{"formula": "CrZn3As2Cl2", "sg": "Cmm2", "case": "+2.25% shear strain between [010] and [001]", "xc": "MACE-MPA-0 (machine-learned potential)", "strain energy E_s [meV atom⁻¹]": 0.859, "shear stress component [GPa]": 0.575}